Computed values

[rev-vdW-DF2] Sr3Mg2In9 (space group C2/m), Si substituting for In (8-fold site), 1 in 18: density of states within about 0.4 eV of the Fermi energy = 0.395 states/eV per atom
[DFT (r2SCAN)] orthorhombic MgScTa (space group Fmm2) (remark: doubtful: the average over energy may be far from the value at the Fermi level itself, and can even change the other way): density of states within about 0.4 eV of the Fermi energy = 0.588 states/eV per atom
[DFT (PBEsol)] rhombohedral Ti5Mo2C7 (space group R-3m), vanadium atom occupying a Ti lattice site (site 1 of 3), x_V = 20%: density of states within about 0.4 eV of the Fermi energy = 0.329 states/eV per atom
[DFT (PBEsol)] trigonal Ca3AuSn3Ge2 (space group P31m), Sc atom occupying a Ca lattice site (Sc_Ca), 1 of 9 replaced: density of states within about 0.4 eV of the Fermi energy = 0.422 states/eV per atom
[hybrid DFT (HSE06)] TaZn3 (space group P4/mmm): density of states within about 0.4 eV of the Fermi energy = 0.207 states/eV per atom
[vdW-DF2] MnCoGe (space group P31m), neutral Ge vacancy (next to 3 Co and 6 Mn), 27-atom cell: density of states within about 0.4 eV of the Fermi energy = 0.777 states/eV per atom, near-E_F spin polarization = -24.14 %, total spin moment per cell = 34.41 μ_B, largest on-site spin moment = 3.097 μ_B
[hybrid DFT (HSE06)] monoclinic Rh4Sn3As (space group Pm), Pt atom occupying a Rh lattice site (Pt_Rh) (next to 1 As, 2 Rh and 5 Sn), 1 of 16 replaced: density of states within about 0.4 eV of the Fermi energy = 0.270 states/eV per atom
[SCAN] trigonal Mg2Ge (dimagnesium germanide) (space group P31m), neutral Ge vacancy (V_Ge) (site 2 of 2), 27-atom supercell: density of states within about 0.4 eV of the Fermi energy = 0.268 states/eV per atom
[BEEF-vdW] Pt2CuAl (space group P4/mmm), In substituting for Pt, 1 in 16: density of states within about 0.4 eV of the Fermi energy = 0.244 states/eV per atom
[BEEF-vdW] tetragonal La5CoSn (space group P4/mmm), neutral antisite Co on the Sn sublattice (Co_Sn), 28-atom supercell: density of states within about 0.4 eV of the Fermi energy = 1.378 states/eV per atom
[DFT (r2SCAN)] rhombohedral La2AuAl6Ge4 (space group R-3m): density of states within about 0.4 eV of the Fermi energy = 0.271 states/eV per atom
[v2-sregTM] SrRh2P2 (space group I4/mmm), S substituting for P, 1 in 10: density of states within about 0.4 eV of the Fermi energy = 0.470 states/eV per atom